| Compound | Symmetry | Theory | Volume [Å3/atom] |
|---|---|---|---|
| LiAlS₂ (lithium aluminum sulfide) | R3m | PET-MAD-S 1.6 (machine-learned potential) | 17.3 |